Simulation summary

r²SCANh predicts that rhombohedral SrFe4V2O12 (R3m) has a calculated smallest valence-to-conduction band separation at the same k-point of 2.82 eV, a theoretical density of 4.22 g/cm^3 and a decomposition energy ΔEd (compound minus competing phases) of 48 meV atom⁻¹.
r2SCAN meta-GGA gives orthorhombic Nb2Cr4C3 (Pnma) a volume per atom of 11.6 Å3/atom.